First-principles data

Task: estimate the PBEsol result for the (10-10) hexagonal Sn2FeY6 surface in P-62m (20.9 Å film).
Answer: density of electronic states g(E) within roughly 0.2 eV on either side of the Fermi level 0.937 states/eV per atom, spin polarization near the Fermi level 0.61 % and highest spin moment of any atom 1.481 μ_B